First-principles data

crystal & case & method & remark & lasting energy change of the relaxed slab holding the H and whatever left it, at rest, relative to the untouched slab and the free projectile [eV] \\
\hline
Br-passivated 2×1 Si(100) surface with each dimer atom capped by a single Br & one impact of a neutral 5 eV H atom, impinging along the normal, aimed 0.1 Å from the highest Si, with the line 0.77 Å from an Br atom 2.1 Å over the top and 0.10 Å from an Si atom in the top level, surface at 0 K & r2SCAN+rVV10 on r2SCAN geometries & not checked against measurements; a longer run might end differently; one trajectory, not a mean & -0.78 \\